First-principles data

[revPBE] Zr2TiGe in R-3m (remark: not the ground state): theoretical E_g = 0.00 eV
[rev-vdW-DF2] CdGeO2 in Pnma: theoretical E_g = 1.67 eV